DFT results

[DFT (r2SCAN)] tetragonal CoHf4P (space group #124): shear modulus μ = 56.1 GPa, Young modulus = 149 GPa, Poisson's ratio = 0.33, ρ = 12.5 g cm⁻³, bulk modulus B = 144 GPa, universal anisotropy = 0.30
[DFT (r2SCAN)] orthorhombic MnPt3 (space group #65): shear modulus μ = 81.3 GPa, Young modulus = 218 GPa, Poisson's ratio = 0.34, ρ = 17.7 g cm⁻³, bulk modulus B = 226 GPa, universal anisotropy = 0.44
[DFT (r2SCAN)] tetragonal HfIr4La2Si3 (space group #115): shear modulus μ = 67.5 GPa, Young modulus = 179 GPa, Poisson's ratio = 0.32, ρ = 11.7 g cm⁻³, bulk modulus B = 167 GPa, universal anisotropy = 0.12
[DFT (r2SCAN)] rhombohedral B6O18RhSr6Y (space group #148): shear modulus μ = 48.3 GPa, Young modulus = 123 GPa, Poisson's ratio = 0.28, ρ = 4.51 g cm⁻³, bulk modulus B = 90.0 GPa, universal anisotropy = 0.21
[DFT (r2SCAN)] tetragonal Co8Mn4Sm (space group #139): shear modulus μ = 62.4 GPa, Young modulus = 161 GPa, Poisson's ratio = 0.29, ρ = 8.11 g cm⁻³, bulk modulus B = 126 GPa, universal anisotropy = 0.25
[r²SCAN+rVV10] tetragonal Cl4K2Mg (space group #139): shear modulus μ = 12.9 GPa, Young modulus = 33.5 GPa, Poisson's ratio = 0.30, ρ = 2.18 g cm⁻³, bulk modulus B = 27.3 GPa, universal anisotropy = 0.91
[DFT (r2SCAN)] monoclinic Cu2K2S4Th (space group #12): shear modulus μ = 20.9 GPa, Young modulus = 53.6 GPa, Poisson's ratio = 0.28, ρ = 4.51 g cm⁻³, bulk modulus B = 40.6 GPa, universal anisotropy = 1.5
[r²SCAN+U] BaNdFe2O5 (space group Pmma): shear modulus μ = 60.5 GPa, Young modulus = 158 GPa, Poisson's ratio = 0.31, ρ = 6.43 g cm⁻³, bulk modulus B = 133 GPa, universal anisotropy = 0.83